First-principles data

La3Ni4Al4 (I-43m) was studied in DFT (r2SCAN), where its ε2^inter(3 eV) equals 14 and its ε2^inter(5 eV) equals 7.1.
Within DFT (r2SCAN), LiRuF6 (R-3) is found to have a mh* (ab plane) of 7.0 m_0 and a hole effective mass along [001] of 6.0 m_0.
rock-salt cadmium(II) sulfide was studied in hybrid DFT (HSE06), where its computed minimum direct band gap equals 2.78 eV and its computed electronic band gap Eg with SOC included equals 1.22 eV. When CdS (P63mc) is measured, the band gap is 2.4 eV (295 K). When CdS (phase not stated) is measured, the band gap is 2.43 eV (298 K, direct, bulk value).
Within DFT (r2SCAN), Y3Ag4Sn2Si2 (Immm) is found to have a Vzz(Ag) of -4.57 ×10²¹ V/m², an Ag quadrupolar asymmetry parameter ηQ of 0.08, a Vzz(Sn) of 11.0 ×10²¹ V/m², a Sn quadrupolar asymmetry parameter ηQ of 0.70, a Vzz(Si) of 1.83 ×10²¹ V/m² and a Si quadrupolar asymmetry parameter ηQ of 0.08.
Within DFT (r2SCAN), yttrium orthoscandate (P6_3cm) is found to have an Y 4d electron count per atom (filled states) of 1.2, an Y 4d-band center vs. VBM (occupied states) of -2.15 eV, a Sc 3d electron count per atom (filled states) of 1.2, a Sc 3d-band center vs. VBM (occupied states) of -2.54 eV, an O 2p electron count per atom (filled states) of 5.0 and an O 2p-band center vs. VBM (occupied states) of -1.78 eV.
Within DFT (r2SCAN), Ta3Nb4Mn (P4/mmm) is found to have a ΔEf of 0.03 eV per atom.
Within DFT (r2SCAN), AgMg(CO3)2 (P-1) is found to have a NN C–O separation of 1.26 angstrom, a NN Mg–O separation of 2.03 angstrom and a NN Ag–O separation of 2.20 angstrom.
LaCu (Pm-3m) was studied in DFT (r2SCAN), where its reflection dip wavelength λ_dip equals 560 nm and its dip reflectivity R_dip equals 49 %.
Within r2SCAN+U, K2V(CO3)(PO4) (P2_1/m) is found to have a NN C–O separation of 1.24 angstrom, a NN P–O separation of 1.53 angstrom, a NN V–O separation of 1.95 angstrom and a NN K–O separation of 2.54 angstrom.
Within DFT (r2SCAN), MnCoRuAl (F-43m) is found to have an ε2^inter(3 eV) of 25 and an ε2^inter(5 eV) of 6.8.
NaAu(CN3S2)2·3H2O (P-1) was studied in hybrid DFT (HSE06), where its computed minimum direct band gap equals 3.28 eV, its computed electronic band gap Eg with SOC included equals 2.78 eV and its computed min. direct gap (incl. SOC) equals 3.13 eV.
Within DFT (r2SCAN), MoIr (P4/mmm) is found to have a ΔEf of -0.32 eV per atom.
Rb2SeCl4 (I4/mmm) was studied in r2SCAN+rVV10, where its electron density-of-states effective mass equals 3.8 m_0, its effective density of states at the conduction band edge at 300 K equals 1.9e+20 per cm³, its energy separation between the two lowest conduction bands equals 0.59 eV, its mh* equals 12 m_0, its hole density-of-states effective mass equals 17 m_0 and its valence band effective density of states Nv at 300 K equals 1.7e+21 per cm³.
Within DFT (r2SCAN), Mg4AuGa (P4/mmm) is found to have a DOS at EF with SOC of 0.48 per eV per atom.
Zr6ZnGa (Pm-3) was studied in DFT (r2SCAN), where its Zr–Zr nearest-neighbor distance equals 2.74 angstrom, its NN Zr–Ga separation equals 3.07 angstrom and its NN Zr–Zn separation equals 3.07 angstrom.
Within DFT (r2SCAN), Cu3Se2S (Cc) is found to have a NN Cu–S separation of 2.22 angstrom and a NN Cu–Se separation of 2.36 angstrom.